Computed values

Ba16W7ReO39N (Cm), (100) surface | r2SCAN meta-GGA | surface formation energy 0.60 J m-2
Lu<sub>8</sub>O<sub>11</sub> (P1, #1) | r2SCAN meta-GGA | atomic volume 14.6 A^3/atom